Simulation summary

compound, system, functional, remark, nuclear quadrupole coupling constant C_Q of ¹⁷O [MHz]
low-density amorphous structure of InGaZnO4 at 5.24 grams per cubic centimetre, "O atom (bonded to 3 In and 1 Zn; 3.51 Å from the defect) at an O vacancy (charge +2; the missing O was bonded to 2 Ga and 1 Zn; nearest metals Zn at 2.3 Å, Ga at 2.5 Å, Ga at 2.7 Å, In at 3.3 Å and Ga at 3.8 Å)", LAK on r2SCAN geometries, such values missed their lab check; a learned potential made the glass; includes a lasting rearrangement of the glass, 3.82